DFT results

Na2SrZnAs2 in Pmc21 by r2SCAN shifted to the HSE06 gap → refractive index in the long-wavelength limit 3.07, ε$_∞$ 9.43, real part of the complex refractive index at 589 nm 3.53, birefringence Δn at long wavelengths 0.105, refractive-index anisotropy at 589 nm 0.323, direct-transition absorption onset at α = 1 × 10⁴ cm⁻¹ 0.85 eV
K4Ge9O20 in I41/a by r2SCAN shifted to the HSE06 gap → refractive index in the long-wavelength limit 1.67, ε$_∞$ 2.79, real part of the complex refractive index at 589 nm 1.69, birefringence Δn at long wavelengths 0.005, refractive-index anisotropy at 589 nm 0.005, Abbe value 53
Ti$_2$Cu$_2$La$_2$Ra$_2$O$_{11}$ in P4/mmm by r2SCAN shifted to the HSE06 gap → refractive index in the long-wavelength limit 2.27, ε$_∞$ 5.14, real part of the complex refractive index at 589 nm 2.41, birefringence Δn at long wavelengths 0.220, refractive-index anisotropy at 589 nm 0.347, Abbe value 9.0
GaFe$_2$AgTe$_4$ in I-42m by r2SCAN+rVV10 shifted to the HSE06 gap → refractive index in the long-wavelength limit 2.85, ε$_∞$ 8.11, real part of the complex refractive index at 589 nm 3.39, birefringence Δn at long wavelengths 0.016, refractive-index anisotropy at 589 nm 0.059, direct-transition absorption onset at α = 1 × 10⁴ cm⁻¹ 2.09 eV
In$_2$TlNaBr$_4$ in P2/m by r2SCAN+rVV10 shifted to the HSE06 gap → refractive index in the long-wavelength limit 2.23, ε$_∞$ 4.97, real part of the complex refractive index at 589 nm 2.47, birefringence Δn at long wavelengths 0.031, refractive-index anisotropy at 589 nm 0.029, direct-transition absorption onset at α = 1 × 10⁴ cm⁻¹ 2.01 eV
MoNaFr$_2$F$_6$ in Fm-3m by r2SCAN+U shifted to the HSE06 gap → refractive index in the long-wavelength limit 1.63, ε$_∞$ 2.65, real part of the complex refractive index at 589 nm 1.64, Abbe value 63, direct-transition absorption onset at α = 1 × 10⁴ cm⁻¹ 7.46 eV, theoretical absorption onset relative to the band gap 2.93 eV
Bi3NbO7 in C2221 by r2SCAN shifted to the HSE06 gap → refractive index in the long-wavelength limit 2.44, ε$_∞$ 5.93, real part of the complex refractive index at 589 nm 2.56, birefringence Δn at long wavelengths 0.043, refractive-index anisotropy at 589 nm 0.041, Abbe value 15
Tutton salt K$_2$Ni(SO$_4$)$_2$·6H$_2$O by r2SCAN+U shifted to the HSE06 gap → refractive index in the long-wavelength limit 1.51, ε$_∞$ 2.28, real part of the complex refractive index at 589 nm 1.52, birefringence Δn at long wavelengths 0.013, refractive-index anisotropy at 589 nm 0.013, Abbe value 83 [measured: refractive index 1.5051 (at 589 nm, greatest principal value), size of the birefringence 0.0215 (monoclinic Tutton's salt, single crystal, at 589 nm)]
SiHTe in C2/m by r2SCAN+rVV10 shifted to the HSE06 gap → refractive index in the long-wavelength limit 2.32, ε$_∞$ 5.40, real part of the complex refractive index at 589 nm 2.50, birefringence Δn at long wavelengths 0.624, refractive-index anisotropy at 589 nm 0.761, direct-transition absorption onset at α = 1 × 10⁴ cm⁻¹ 2.80 eV
ordered K$_{1.5}$Na$_{0.5}$HfO$_3$ in C2/m by r2SCAN shifted to the HSE06 gap → refractive index in the long-wavelength limit 1.81, ε$_∞$ 3.27, real part of the complex refractive index at 589 nm 1.84, birefringence Δn at long wavelengths 0.038, refractive-index anisotropy at 589 nm 0.041, Abbe value 46
ZrGaKCl$_6$ in P4$_2$nm by r2SCAN+rVV10 shifted to the HSE06 gap → refractive index in the long-wavelength limit 1.84, ε$_∞$ 3.38, real part of the complex refractive index at 589 nm 1.91, birefringence Δn at long wavelengths 0.055, refractive-index anisotropy at 589 nm 0.077, Abbe value 14
UBr2Cl2 in C2/m by r2SCAN+rVV10 shifted to the HSE06 gap → refractive index in the long-wavelength limit 1.90, ε$_∞$ 3.59, real part of the complex refractive index at 589 nm 1.95, birefringence Δn at long wavelengths 0.151, refractive-index anisotropy at 589 nm 0.177, Abbe value 19
BiCaSe$_2$F in P4/nmm by r2SCAN+rVV10 shifted to the HSE06 gap → refractive index in the long-wavelength limit 3.73, ε$_∞$ 13.9, real part of the complex refractive index at 589 nm 4.41, birefringence Δn at long wavelengths 1.358, refractive-index anisotropy at 589 nm 1.841, direct-transition absorption onset at α = 1 × 10⁴ cm⁻¹ 1.00 eV
Al$_2$Cu$_2$Bi$_2$S$_3$Cl$_8$ in P6$_3$/m by r2SCAN shifted to the HSE06 gap with spin–orbit coupling → refractive index in the long-wavelength limit 2.27, ε$_∞$ 5.17, real part of the complex refractive index at 589 nm 2.47, birefringence Δn at long wavelengths 0.261, refractive-index anisotropy at 589 nm 0.377, direct-transition absorption onset at α = 1 × 10⁴ cm⁻¹ 1.66 eV
AuCsSe$_2$ in Cmcm by r2SCAN+rVV10 shifted to the HSE06 gap → refractive index in the long-wavelength limit 2.29, ε$_∞$ 5.25, real part of the complex refractive index at 589 nm 2.65, birefringence Δn at long wavelengths 0.928, refractive-index anisotropy at 589 nm 1.509, direct-transition absorption onset at α = 1 × 10⁴ cm⁻¹ 2.28 eV
AlCuIBr$_3$ in P1 by r2SCAN+rVV10 shifted to the HSE06 gap → refractive index in the long-wavelength limit 1.91, ε$_∞$ 3.65, real part of the complex refractive index at 589 nm 1.96, birefringence Δn at long wavelengths 0.046, refractive-index anisotropy at 589 nm 0.053, Abbe value 29
Th3AmO8 in R-3m by r2SCAN shifted to the HSE06 gap → refractive index in the long-wavelength limit 2.09, ε$_∞$ 4.38, real part of the complex refractive index at 589 nm 2.14, birefringence Δn at long wavelengths 0.030, refractive-index anisotropy at 589 nm 0.029, direct-transition absorption onset at α = 1 × 10⁴ cm⁻¹ 2.68 eV
IrHgSr$_2$O$_6$ in R-3 by r2SCAN shifted to the HSE06 gap → refractive index in the long-wavelength limit 2.61, ε$_∞$ 6.79, real part of the complex refractive index at 589 nm 3.49, birefringence Δn at long wavelengths 0.070, refractive-index anisotropy at 589 nm 0.500, direct-transition absorption onset at α = 1 × 10⁴ cm⁻¹ 1.94 eV
C$_{10}$H$_8$F$_3$LiN$_4$O in P-1 by r2SCAN+rVV10 shifted to the HSE06 gap → refractive index in the long-wavelength limit 1.67, ε$_∞$ 2.77, real part of the complex refractive index at 589 nm 1.70, birefringence Δn at long wavelengths 0.300, refractive-index anisotropy at 589 nm 0.332, Abbe value 25
TlGeVCl$_6$ in P312 by r2SCAN+U+rVV10 shifted to the HSE06 gap → refractive index in the long-wavelength limit 2.04, ε$_∞$ 4.16, real part of the complex refractive index at 589 nm 1.99, birefringence Δn at long wavelengths 0.142, refractive-index anisotropy at 589 nm 0.034, direct-transition absorption onset at α = 1 × 10⁴ cm⁻¹ 1.90 eV
Y7FeBr12 in P-1 by r2SCAN+rVV10 shifted to the HSE06 gap → refractive index in the long-wavelength limit 2.82, ε$_∞$ 7.95, real part of the complex refractive index at 589 nm 2.51, birefringence Δn at long wavelengths 0.407, refractive-index anisotropy at 589 nm 0.361, direct-transition absorption onset at α = 1 × 10⁴ cm⁻¹ 0.51 eV
AgScSeS in R3m by r2SCAN shifted to the HSE06 gap → refractive index in the long-wavelength limit 2.71, ε$_∞$ 7.32, real part of the complex refractive index at 589 nm 3.02, birefringence Δn at long wavelengths 0.054, refractive-index anisotropy at 589 nm 0.024, direct-transition absorption onset at α = 1 × 10⁴ cm⁻¹ 2.76 eV
TaCr$_3$Ag$_2$S$_8$ in P1 by r2SCAN shifted to the HSE06 gap → refractive index in the long-wavelength limit 2.88, ε$_∞$ 8.28, real part of the complex refractive index at 589 nm 3.51, birefringence Δn at long wavelengths 0.277, refractive-index anisotropy at 589 nm 0.626, direct-transition absorption onset at α = 1 × 10⁴ cm⁻¹ 1.83 eV
NpCdCsTe$_3$ in Cmcm by r2SCAN+rVV10 shifted to the HSE06 gap → refractive index in the long-wavelength limit 2.54, ε$_∞$ 6.44, real part of the complex refractive index at 589 nm 2.82, birefringence Δn at long wavelengths 0.257, refractive-index anisotropy at 589 nm 0.530, direct-transition absorption onset at α = 1 × 10⁴ cm⁻¹ 1.83 eV